DFT results

We ran N12 on a N-on-O substitution (next to 1 Ru) in layered perovskite Sr$_2$RuO$_4$ [I4/mmm] (1 in 20) (remark: doubtful: it includes the strain energy of another functional's geometry) and found that its substitution energy is 4.25 eV. When a Ga-on-Al substitution (next to 6 Al and 8 Ru) in Al4 Au1 Ru3 [Pmmm] (1 in 16) is calculated with r2SCAN meta-GGA, the substitution energy is 0.86 eV. When a Cu-on-Zn substitution (site 3 of 5) in Be5 S8 Te2 Zn5 [Cm] (1 in 10) is calculated with HSE06 hybrid DFT (remark: doubtful: it includes the strain energy of another functional's geometry), the substitution energy is 0.97 eV. We ran r2SCAN meta-GGA on an As-on-Se substitution (site 2 of 4) in Mo3 Se8 Ti1 [P$\bar{6}$m2] (1 in 24) (remark: doubtful: it includes the strain energy of another functional's geometry) and found that its substitution energy is 1.51 eV. We ran SCAN+rVV10 on a Te-on-S substitution in Cu2 S4 Sn1 Zn1 [I$\bar{4}$] (1 in 16) (remark: doubtful: it includes the strain energy of another functional's geometry) and found that its substitution energy is 1.18 eV. When a Ga-on-Cd substitution in Cd1 Cl5 Cs3 [I4/mcm] (1 in 4) is calculated with DFT (PBEsol), the substitution energy is 1.11 eV. When a Zn-on-In substitution (site 1 of 2) in Ca2 In3 [Fdd2] (1 in 18) is calculated with r2SCAN meta-GGA, the substitution energy is 0.62 eV. We ran HSE06 hybrid DFT on Bi substituting for Sn (site 1 of 2) in BaSrSn2Se4 [P2/m] (1 in 8) (remark: doubtful: it includes the strain energy of another functional's geometry) and found that its substitution energy is 1.21 eV. When As substituting for P in Ca2Cu4Si3P [P4mm] (1 in 4) is calculated with HSE06 hybrid DFT, the substitution energy is 0.18 eV. When Se substituting for Al (site 1 of 2) in SrAl4O7 [C2/c] (1 in 8) is calculated with DFT (PBEsol), the substitution energy is 8.31 eV. We ran r²SCAN+rVV10 on a Sn-on-Cr substitution in Cr2 O8 Pb1 Tl2 [R$\bar{3}$m] (1 in 4) and found that its substitution energy is 5.29 eV. We ran rev-vdW-DF2 on a Mn-on-In substitution (next to 1 In and 3 S) in Ga2 In2 S1 Se3 [P3m1] (1 in 8) (remark: doubtful) and found that its substitution energy is 0.91 eV. We ran r²SCAN+rVV10 on Pb substituting for Zn in Cu2ZnSiS4 [Pmn21] (1 in 4) and found that its substitution energy is 1.45 eV. When a Pb-on-Sn substitution in stannite-type Cu$_2$HgSnSe$_4$ (1 in 5) is calculated with DFT (PBEsol), the substitution energy is 0.61 eV. When a Hg-on-Al substitution in CsCl-type PdAl (1 in 16) is calculated with PET-MAD-S 1.6 (machine-learned potential), the substitution energy is 1.53 eV. When a La-on-Y substitution (8-fold site) in O7 Ta1 Y3 [Cmcm] (1 in 12) is calculated with DFT (PBEsol), the substitution energy is -0.13 eV. We ran PET-OMat-S (machine-learned potential) on a Si-on-Ge substitution in As1 Ge2 La4 [I$\bar{4}$2d] (1 in 8) and found that its substitution energy is 0.40 eV. When Ge substituting for Al in ScIn2AlN4 [P2/m] (1 in 4) is calculated with SevenNet-0 (machine-learned potential), the substitution energy is 3.27 eV. When a Ca-on-La substitution (13-fold site) in Ag1 La2 Mg4 Rh1 [Amm2] (1 in 8) is calculated with DFT (PBEsol), the substitution energy is 0.03 eV. We ran r²SCAN+rVV10 on Bi substituting for Hf (next to 6 Se) in a sheet of Hf3Zr2S4Se6 (1 in 6) (remark: doubtful: it includes the strain energy of another functional's geometry) and found that its substitution energy is 4.56 eV. When Sb substituting for As in Ni5As [C2/m] (1 in 6) is calculated with r2SCAN meta-GGA, the substitution energy is 0.59 eV. We ran DFT (PBEsol) on a W-on-vanadium substitution in Ag1 V1 Zr1 [P4/nmm] (1 in 8) and found that its substitution energy is -0.05 eV. When a Zr-on-W substitution in Ge2 W1 [I4/mmm] (1 in 9) is calculated with r²SCAN+rVV10, the substitution energy is -1.38 eV. When an Ag-on-Ni substitution (next to 9 Ni and 3 Si) in Ni5 Si1 [P$\bar{6}$2m] (1 in 30) is calculated with HSE06 hybrid DFT (remark: doubtful: it includes the strain energy of another functional's geometry), the substitution energy is 1.38 eV.